| formula | case | theory | remark | segregation energy relative to a substitutional site in bulk TiSi2 (negative = favorable segregation) [eV] |
|---|---|---|---|---|
| S_Ti at the (101) twin boundary in C54 TiSi2 | substituting on the most open Ti site, one solute atom per 0.80 nm², with a the shortest axis and c the longest | r2SCAN | not checked against measurements | -0.40 |